Computed values

| Crystal | Space group | System | Method | Maximum host-atom displacement [Å] |
|---|---|---|---|---|
| Y3PtAuAgIn3 | P3 | H(i)[0] center, 27-atom simulation cell | r2SCAN | 0.075 |
| RaMnTeO6 | P312 | Ar(i)[0] center, 27-atom simulation cell | r2SCAN | 0.238 |
| Sr3Zr2RuO9 | P4/mmm | neutral Ru interstitial, 30-atom cell | r2SCAN | 0.597 |
| HfTaSnSe6 | Cm | neutral H interstitial, 27-atom cell | rVV10 | 0.200 |
| RbScTe2 | P63/mmc | Rb(i)[0] center, 32-atom simulation cell | r2SCAN | 1.063 |
| LaAu4AgGa2 | R-3m | neutral La interstitial, 32-atom cell | r2SCAN | 1.338 |
| SrIn5 | F-43m | In(i)[0] center, 24-atom simulation cell | r2SCAN | 1.969 |
| KBiSSe | R3m | neutral Se interstitial, 28-atom cell | HSE06 | 1.435 |